Task: estimate the r2SCAN+U result for Bi12MnO20 (C2, monoclinic).
Answer: 2p orbital population per O atom (occupied states) 5.0 and barycentre of the filled part of the O 2p band referenced to the valence band edge E_v -3.34 eV